First-principles data

MS-B86bl run on monoclinic TiHf2Se4Te2 (space group Cm, monoclinic), 2D sheet, layer count 2 finished: work function Φ = 4.9 eV
DFT-r2SCAN run on Hf3Ni2Ge3 (space group Cmcm), Zr substituting for Hf (9-fold site), 16.7% Zr finished: lattice parameter a = 3.896 Å, cell length b = 9.937 Å, unit cell dimension c = 13.19 Å, average distance from the impurity site to the 9 nearest atoms = 2.887 Å, lattice volume change on a per-atom basis = 0.527 %
r2SCAN+rVV10 run on cubic CoSnGe(110) surface (space group F-43m, cubic), 14.5 Å slab (remark: doubtful: the k-mesh, or the interpolation on it, may be too coarse) finished: DOS near EF (about ±0.2 eV) = 0.589 states/eV per atom
DFT-r2SCAN run on hexagonal Rh2Cr(10-10) surface (space group P-62m, hexagonal), 12.2 Å slab (remark: doubtful) finished: work function Φ = 4.8 eV
DFT-PBEsol run on trigonal Sn2FeSrBa2O9 (space group P3m1, trigonal) (remark: doubtful: the cell and its end members may not have kept one structure) finished: excess enthalpy over a mechanical mixture of P-3m1 Sr3FeSn2O9 and P-3m1 Ba3FeSn2O9 = 1.201 meV atom⁻¹
DFT-PBEsol run on orthorhombic Co5Cr(010) surface (space group Amm2, orthorhombic), 4.9 Å slab finished: DOS near EF (about ±0.2 eV) = 1.454 states/eV per atom, degree of spin polarisation around EF = -39.13 %, largest local magnetic moment (spin contribution) = 1.880 μ_B
DFT-PBEsol run on tetragonal Mg5Ca2As3N2 (space group I4/mmm, tetragonal), C_i⁰ center, 24 atoms per supercell finished: DOS near EF (about ±0.4 eV) = 0.052 states/eV per atom
DFT-PBEsol run on orthorhombic LaLi2SbO4 (space group Imma, orthorhombic) (remark: doubtful: the cell and its end members may not have kept one structure) finished: excess enthalpy over a mechanical mixture of P4/nmm LiLaO2 and P4/nmm LiSbO2 = 7.615 meV atom⁻¹
HSE03 run on Ca2Pt4ZnSi3 (space group P-4m2), neutral Pt vacancy (site 2 of 3), 40-atom cell finished: DOS near EF (about ±0.4 eV) = 0.416 states/eV per atom
HSEsol run on orthorhombic NiRhNb(010) surface (space group Amm2, orthorhombic), 7.2 Å slab finished: work function Φ = 4.3 eV
DFT-HSE06 run on hexagonal CuEuSb (space group P6_3/mmc, hexagonal) finished: DOS near EF (about ±0.4 eV) = 0.072 states/eV per atom, degree of spin polarisation around EF = 77.10 %, largest local magnetic moment (spin contribution) = 6.990 μ_B
SG4 run on triclinic WTa (space group P-1, triclinic), V_W⁰ center (site 3 of 4), 32 atoms per supercell finished: DOS near EF (about ±0.4 eV) = 0.777 states/eV per atom
DFT-HSE06 run on orthorhombic BiIn2Sr(001) surface (space group Pmmn, orthorhombic), 15.2 Å slab finished: DOS near EF (about ±0.2 eV) = 0.338 states/eV per atom
rev-vdW-DF2 run on orthorhombic Mo3NbS4Se4 (space group Pmm2, orthorhombic), Sb_Se center (next to 3 Mo), on 1 of 8 sublattice sites (remark: doubtful: it includes the strain energy of another functional's geometry) finished: substitutional energy = 1.9 eV
DFT-r2SCAN run on tetragonal Cu4PdSr2Sb3 (space group P-4m2, tetragonal), Sr_i⁰ center, 30 atoms per supercell finished: DOS near EF (about ±0.4 eV) = 0.276 states/eV per atom
DFT-PBEsol run on Sn2Cu, thin film exposing the (001) face, roughly 12 Å in thickness, outermost Sn sites occupied by Sb finished: mean distance to the closest neighbouring atom = 2.650 Å, vertical height h between the lowest and highest atoms = 9.844 Å, nearest-neighbour distance from a substitution site to the rest of the slab = 2.613 Å
SG4 run on monoclinic Zn2Sr5(001) surface (space group C2/c, monoclinic), 8.1 Å slab finished: work function Φ = 2.6 eV
r2SCAN+rVV10 run on MoCoGa (space group I4mm), (100) surface, 11.0 Å film (remark: doubtful: it includes the strain energy of another functional's geometry) finished: specific surface energy = 2.8 J/m2
HISS run on Ca5CoO6 (space group C2/m), N substituting for O (site 2 of 2), 1 in 18 finished: calculated max. energy gap near EF = 3.383 eV, calculated energy separation between the highest filled and lowest empty states = 3.383 eV, total magnetic moment per cell = 10 μ_B, largest local magnetic moment (spin contribution) = 2.765 μ_B
DFT-PBEsol run on orthorhombic ordered InP0.5As0.5 (space group Pca2_1, orthorhombic), V_P⁰ center, 32-atom supercell, referenced to the pure elements finished: E_form = 1.6 eV
LAK run on Li2SnS2Se (space group Cmc21) finished: mh* (harmonic average over directions) = 0.827 m0
HSE12 run on trigonal lead diiodide (PbI2) (space group P3m1, trigonal), 2D sheet, layer count 3 finished: ionization potential = 6.9 eV
CAM-B3LYP run on Mg2In3GaO8 (space group R-3m), Pb substituting for In, 1 in 12 (remark: doubtful) finished: calculated max. energy gap near EF = 3.451 eV
HISS run on rhombohedral Al2ScCNO (space group R-3m, rhombohedral) finished: calculated max. energy gap near EF = 1.513 eV, calculated energy separation between the highest filled and lowest empty states = 1.513 eV
DFT-PBEsol run on tetragonal Al4ZnCu3La2 (space group P-4m2, tetragonal), V_La⁰ center, 30-atom supercell, referenced to the pure elements finished: E_form = 4.1 eV
optPBE-vdW run on tetragonal MoTi2Mg(110) surface (space group P4/mmm, tetragonal), 6.8 Å slab finished: DOS near EF (about ±0.2 eV) = 1.355 states/eV per atom
SevenNet-l3i5 (machine-learned potential) run on tetragonal In2AgMnSe4 (space group I-42m, tetragonal), V_In⁰ center, 32-atom supercell, referenced to the pure elements finished: E_form = 0.5 eV
TM run on tetragonal Al3Ag(100) surface (space group P4/nmm, tetragonal), 10.1 Å slab finished: DOS near EF (about ±0.2 eV) = 0.415 states/eV per atom
DFT-r2SCAN run on hexagonal Ga6Zn2Fe (space group P-62m, hexagonal) finished: density ρ = 7.197 g/cm^3, mean distance to the closest neighbouring atom = 2.526 Å, lattice parameter a = 7.025 Å, unit cell dimension c = 3.266 Å, avg. distance from Ga to its 8 NNs = 2.715 Å
DFT-HSE06 run on triclinic BiSn4Au2Ni6Sb (space group P1, triclinic) finished: formation enthalpy = -0.2 eV per atom
MS0 run on monoclinic MoW4S6Te4 (space group Cm, monoclinic), 2D sheet, layer count 2 (remark: doubtful) finished: ionization potential = 4.4 eV
vdW-DF3-opt1 run on tetragonal InCuPd2(100) surface (space group I4/mmm, tetragonal), 10.1 Å slab (remark: doubtful: it includes the strain energy of another functional's geometry) finished: specific surface energy = 1.6 J/m2